rhombohedral GeSiCSn (space group R3m, #160), ε_biax = -3% in the (0001) plane
functional: PBE
V/N: 18.1 Å³/atom

trigonal Cu3In5Al (space group P3m1, #156)
functional: PBE
mean density of states in a window of roughly ±0.2 eV centred on EF: 0.326 states/eV per atom